Computed values

formula & symmetry & method & volume [Å³/atom] \\
\hline
La2 Ru1 Zn4 & P4/nmm, No. 129 & PET-OMat-S (machine-learned potential) & 20.3 \\